[DFT (r2SCAN)] NbNi4Rh (space group Cm): ΔE_f = -0.2 eV atom⁻¹
[DFT (r2SCAN)] K3Ta(O2)4 (space group I-42m): shear modulus G = 19 GPa, E = 48 GPa
[a search for hops corrected in HSE06 (with a learned potential, which alone relaxed some or all structures)] HfSnO3 (space group R-3) (remark: here with no correction for the supercell's size): HSE06 hybrid-functional diffusion barrier of oxygen vacancies along the easiest route = 0.71 eV
[DFT (r2SCAN)] (001) Cu11In9 surface (space group P2/m): surface energy = 1.0 J m-2
[DFT (r2SCAN)] Zr2B (space group R-3m): volume = 17 Å³/atom
[r2SCAN+rVV10] La4Mg3Ni2 (space group P2/m): shear modulus G = 14 GPa, E = 38 GPa
[DFT (r2SCAN)] (11-1) CaCu3Mn2Ru2O12 surface (space group C2/m): surface energy = 1.4 J m-2
[r2SCANh] TlBi24Ga7O48 (space group Cm): volume = 16 Å³/atom